DFT results

Q: What does TASK on r²SCAN geometries give for F-substituted cubic SrTiO₃ (Pm-3m) ([F] = 1.0×10²¹ cm⁻³, 2.08% of O sites) (neutral dopants in a periodic supercell, undoped r2SCAN lattice parameters, without SOC) (remark: not checked against measurements; forms that distort the whole host were lower)?
A: The Fermi level above the conduction band edge (undoped host with as many electrons in jellium) is 0.140 eV.

Task: estimate the r2SCAN meta-GGA result for MgZnO2 (Pmc21) with Ta on 6.25% of the Mg sites (1.3×10²¹ cm⁻³) (ordered alloy, periodic array of neutral dopants, at the undoped r2SCAN lattice, site symmetry 1, no spin-orbit coupling) (remark: not checked against measurements; another form is close in energy, and other methods may prefer it).
Answer: Fermi level above the conduction band edge (undoped host with as many electrons in rigid bands) 1.096 eV and density of states at the Fermi level (undoped host with as many electrons in rigid bands) 2.3e+21 per eV per cm³

Task: estimate the LAK on r²SCAN geometries result for BAs (F-43m) with 6.25% of the B atoms replaced by C (2.3×10²¹ cm⁻³) (neutral dopants in a periodic supercell, undoped r2SCAN lattice parameters, without SOC) (remark: not checked against measurements).
Answer: Fermi level above the conduction band edge (undoped host with as many electrons in rigid bands) 0.436 eV and density of states at the Fermi level (undoped host with as many electrons in rigid bands) 9.3e+21 per eV per cm³

Task: estimate the r2SCAN meta-GGA result for Sb-doped Si₃Ge (P-4m2, 1.04% of Si sites substituted, 3.8×10²⁰ cm⁻³) (ordered alloy, periodic neutral dopants, site beside 2 Si and 2 Ge, undoped r2SCAN lattice, site symmetry mm2, no SOC) (remark: not checked against measurements; another form is close in energy, and other methods may prefer it).
Answer: Fermi level above the conduction band edge (undoped host with as many electrons in rigid bands) 0.299 eV and density of states at the Fermi level (undoped host with as many electrons in rigid bands) 3.1e+21 per eV per cm³

Q: What does TASK on r²SCAN geometries give for heavily Zr-doped α-Ga₂O₃ (R-3c), [Zr] = 6.5×10²⁰ cm⁻³ (1.56% of Ga sites) (neutral dopants in a periodic supercell, undoped r2SCAN lattice parameters, without SOC) (remark: not checked against measurements)?
A: The Fermi level above the conduction band edge (undoped host with as many electrons in rigid bands) is 0.822 eV and the density of states at the Fermi level (undoped host with as many electrons in rigid bands) is 1.4e+21 per eV per cm³.

Q: What does r²SCAN on r²SCAN+rVV10 geometries give for HfS₂ (P-3m1) with 2.08% of the S sites occupied by Br (6.2×10²⁰ cm⁻³) (ordered uncharged dopants in a bulk layered crystal, r2SCAN+rVV10-optimized lattice of the undoped material, spin-orbit effects ignored) (remark: not checked against measurements)?
A: The Fermi level above the conduction band edge (undoped host with as many electrons in jellium) is 0.112 eV.

Task: estimate the r2SCAN meta-GGA result for yttrium-doped P6₃mc ZnO with 1.39% substitution on the zinc sublattice (5.9×10²⁰ dopant atoms/cm³) (neutral dopants in a periodic supercell, undoped r2SCAN lattice parameters, without SOC) (remark: not checked against measurements).
Answer: Fermi level above the conduction band edge (undoped host with as many electrons in jellium) 0.872 eV

Task: estimate the TASK on r²SCAN geometries result for Zn₂SnO₄ (P₄₁₂₂) with Hf/(Hf+Zn) = 3.12% (7.7×10²⁰ cm⁻³) (ordered array of neutral impurities, 6 nearest-neighbor O, pure host's r2SCAN lattice, spin-orbit coupling neglected) (remark: not checked against measurements).
Answer: Fermi level above the conduction band edge (undoped host with as many electrons in jellium) 1.300 eV

Task: estimate the HSE06 on r²SCAN geometries result for Br-doped CdTe (F-43m, 9.0×10²⁰ cm⁻³, 6.25% of Te sites substituted) (without spin-orbit coupling, r2SCAN+rVV10 cell size and shape kept as before doping, periodically spaced neutral dopants) (remark: not checked against measurements; the sampled k-points may miss some valleys).
Answer: Fermi level above the conduction band edge (undoped host with as many electrons in jellium) 1.227 eV

Q: What does r2SCAN meta-GGA give for S-doped AlP (F-43m, 7.6×10²⁰ cm⁻³, 3.12% of P sites substituted) (neutral dopants in a periodic supercell, undoped r2SCAN lattice parameters, without SOC) (remark: not checked against measurements)?
A: The Fermi level above the conduction band edge (undoped host with as many electrons in jellium) is 0.353 eV.

Q: What does r2SCAN meta-GGA give for Br-doped CdTe (F-43m, 2.3×10²⁰ cm⁻³, 1.56% of Te sites substituted) (without spin-orbit coupling, r2SCAN+rVV10 cell size and shape kept as before doping, periodically spaced neutral dopants) (remark: not checked against measurements)?
A: The Fermi level above the conduction band edge (undoped host with as many electrons in jellium) is 0.779 eV.

Q: What does LAK on r²SCAN geometries give for Se-doped GaAlAs₂ (P-4m2, 3.12% of As sites substituted, 6.8×10²⁰ cm⁻³) (ordered-alloy model without spin-orbit coupling, periodic arrangement of neutral dopant atoms, undoped bulk r2SCAN cell dimensions) (remark: not checked against measurements; the sampled k-points may miss some valleys)?
A: The Fermi level above the conduction band edge is 0.406 eV.

Task: estimate the TASK on r²SCAN geometries result for wurtzite CdSe (P6₃mc) in which Cl replaces 6.25% of the Se atoms, a dopant density of 1.1×10²¹ cm⁻³ (without spin-orbit coupling, r2SCAN+rVV10 cell size and shape kept as before doping, periodically spaced neutral dopants) (remark: not checked against measurements).
Answer: Fermi level above the conduction band edge 1.278 eV

Task: estimate the r2SCAN meta-GGA result for BP (F-43m) with Si on 3.12% of the B sites (1.3×10²¹ cm⁻³) (periodic array of neutral dopants, at the undoped r2SCAN lattice, no spin-orbit coupling) (remark: not checked against measurements).
Answer: Fermi level above the conduction band edge 0.299 eV

Q: What does TASK on r²SCAN geometries give for W-substituted R3m InGaZnO₄ (Ga-site fraction 4%, dopant density 4.9×10²⁰ cm⁻³) (Ga and Zn on distinct layers, neutral supercell dopants, host r2SCAN lattice constants, 3m site symmetry, SOC neglected) (remark: not checked against measurements; another form is close in energy, and other methods may prefer it)?
A: The Fermi level above the conduction band edge (undoped host with as many electrons in rigid bands) is 0.714 eV and the density of states at the Fermi level (undoped host with as many electrons in rigid bands) is 1.2e+21 per eV per cm³.